crystal & case & functional & remark & calculated in-gap impurity band centroid above the valence band edge [eV] & calculated E_bottom(in-gap impurity band) − E_V [eV] & calculated high-energy edge of the impurity band in the forbidden gap, measured from the top of the valence band [eV] & filling fraction of the dopant-induced band in the gap [%] & in-gap IB weight on Te [%] & contribution of the atoms neighboring Te to the in-gap impurity band [%] \\
\hline
4H-SiC (P63mc) doped with 7.6×10²⁰ cm⁻³ Te (1.56% of the Si sublattice) & ordered array of neutral impurities on hexagonal (h) sites, 4 nearest-neighbor C, pure host's r2SCAN lattice, local symmetry 3m, spin-orbit coupling neglected & TASK on r²SCAN geometries & not checked against measurements; another form is close in energy, and other methods may prefer it & 2.00 & 1.72 & 2.09 & 100 & 33 & 33 \\